| compound | symmetry | system | method | remark | result |
|---|---|---|---|---|---|
| W3VS7Te | #156 | Sb replacing W (Sb_W) (site 1 of 3), substituted fraction x = 1/12 | optPBE-vdW | - | N(E) within ~0.4 eV of EF 0.266 states/eV per atom; spin polarization near the Fermi level -14.77 %; net μ_spin per cell 3.186 Bohr magnetons; max. atomic spin moment ms 0.729 Bohr magnetons |
| Fe2CoPt3 | P4/mmm | Ni substituting for Fe (site 2 of 2), 12.5% Ni | r2SCAN | - | N(E) within ~0.4 eV of EF 0.675 states/eV per atom; spin polarization near the Fermi level -56.46 %; net μ_spin per cell 36.09 Bohr magnetons; max. atomic spin moment ms 3.460 Bohr magnetons |
| ZrCuGa | #187 | - | r2SCAN+D3(BJ)-ATM | - | N(E) within ~0.4 eV of EF 0.398 states/eV per atom |
| D019 Fe3Ga | - | As replacing Ga (As_Ga), substituted fraction x = 1/6 | HISS | - | N(E) within ~0.4 eV of EF 0.319 states/eV per atom; spin polarization near the Fermi level -35.14 %; net μ_spin per cell 53.25 Bohr magnetons; max. atomic spin moment ms 3.136 Bohr magnetons |
| Nb4W2Mo3 | #164 | Hf replacing Nb (Hf_Nb) (14-fold site), substituted fraction x = 1/16 | v2-sregTM | doubtful: the average over energy may be far from the value at the Fermi level itself, and can even change the other way | N(E) within ~0.4 eV of EF 0.638 states/eV per atom |
| CaIrB | #12 | Ta replacing Ca (Ta_Ca), substituted fraction x = 1/12 | r2SCAN | - | N(E) within ~0.4 eV of EF 0.304 states/eV per atom |
| LuB2C | #55 | S replacing C (S_C), substituted fraction x = 1/8 | HSE06 | - | N(E) within ~0.4 eV of EF 0.165 states/eV per atom |
| ZrAuIn2 | #123 | - | r2SCAN | - | N(E) within ~0.4 eV of EF 0.400 states/eV per atom |